First-principles data

Task: estimate the r²SCAN result for interstitial B at the Σ3 (111)[1-10] symmetric tilt grain boundary in fluorite NiSi2 (most stable interstitial segregation site, A = 0.88 nm² per solute atom) (remark: not checked against measurements).
Answer: E_segr vs interstitial solute in bulk NiSi2 (<0 = bound) -3.49 eV

Q: What does RPBE give for interstitial N at the metastable form of the coincidence interface of Si-terminated NiSi2(111) with O-terminated α-quartz SiO2(0001) (interfacial solute density of one atom per 0.88 nm², 7:4 surface cells in coincidence at 19.1°, SiO2 side strained by 2.4% and 2.4%) (remark: not checked against measurements; an idealized interface, with no sites tried inside the SiO2; the partner has distorted; the clean interface may be only metastable)?
A: The most negative segregation energy from an interstitial site in bulk NiSi2 (negative if segregation is favoured) is -2.50 eV.

Task: estimate the GGA-PBEsol result for H (interstitial) at the NiSi2/3C-SiC coincidence interface ((111)∥(111), both Si-terminated) (interfacial solute density of one atom per 1.13 nm², 9:13 surface cells in coincidence at 13.9°, SiC side strained by 2.9% and 2.9%) (remark: not checked against measurements; an idealized interface, with no sites tried inside the SiC).
Answer: most negative segregation energy from an interstitial site in bulk NiSi2 (negative if segregation is favoured) -1.14 eV

Q: What does r²SCAN give for interstitial C at the metastable form of the coincidence interface of Si-terminated NiSi2(111) with N-terminated TiN(111) (interfacial solute density of one atom per 0.88 nm², 7:12 surface cells in coincidence at 10.9°, TiN side strained by -2.8% and -2.8%) (remark: not checked against measurements; an idealized interface, with no sites tried inside the TiN; the clean interface may be only metastable)?
A: The most negative segregation energy from an interstitial site in bulk NiSi2 (negative if segregation is favoured) is -2.33 eV.